formula & system & functional & remark & apparent activation energy relative to the separated reactants [eV] & activation barrier from the adsorbed state [eV] & transition-state destabilization by the inhibitor (positive if raised), inhibited minus uninhibited surface at their respective best sites [eV] \\
\hline
a-SiO2 slab with 4.1 surface OH per nm² & reaction O-H* + Mo(cht)(CO)3 → O-Mo(CO)3(cht·H)* (Mo(cht)(CO)3 = tricarbonyl(cycloheptatriene)molybdenum) at a full inhibitor layer of butylphosphonic acid (bound by BuPO3H2 + OH* → PC4H10O3* + H2O; 3.4 per nm²), 1.45 nm² cell & ωB97M-V//r2SCAN+rVV10 & not checked against measurements; an unconfirmed saddle; one patch of a glass that a learned potential made; the slab has a lower form & 2.28 & 3.10 & 2.25 \\